Task: estimate the r²SCAN result for a neutral N interstitial in Ti5Ge3 in P63/mcm (32-atom cell).
Answer: N(E) within ~0.4 eV of EF 0.649 states/eV per atom

Q: What does PET-OMAD-S (machine-learned potential) give for a neutral Mo vacancy (site 1 of 2) in δ-MoN in P63mc (32-atom cell, N-rich)?
A: The defect formation enthalpy ΔHf is 0.27 eV.

Task: estimate the GGA-PBE result for the (010) facet of BaGa₂As₂ in P2₁/c (15.2 Å film).
Answer: EA 3.56 eV

Task: estimate the GGA-PBE result for the (110) facet of orthorhombic tridymite (silica) in C222₁ (13.2 Å film).
Answer: nearest-neighbor distance averaged over all atoms 1.592 angstrom, geometric slab thickness excluding atomic radii 12.05 angstrom and shortest interatomic distance d_min 1.536 angstrom